Computed values

spinel Y2CdSe4 (Fd-3m) by r2SCAN+rVV10 (remark: without LO-TO splitting) -> highest zone-center phonon 238 cm-1